We ran TASK on ScAsSe (001) (space group Pnma, #62) (18.1 Å film) and found that its ionization potential is 4.7 eV.